crystal, system, method, remark, initial-state oxygen 1s core-electron binding energy minus its mean value in the film without defects [eV], "O 1s BE shift (initial state only, same atom, defective minus pristine) [eV]"
amorphous InGaZnO4 (cooled at 3 K/ps), "O atom (bonded to 1 In, 1 Ga and 1 Zn; 3.76 Å from the defect) at an O vacancy (charge +2; the missing O was bonded to 2 In, 1 Ga and 1 Zn; nearest metals Zn at 2.0 Å, In at 2.4 Å, Ga at 2.6 Å, In at 2.8 Å and Zn at 3.2 Å)", r²SCAN, "not checked against measurements; a learned potential made the glass; without the cell's charged background, about 0.2 eV higher per unit of positive charge; with the core hole its sign may differ", 0.15, 0.36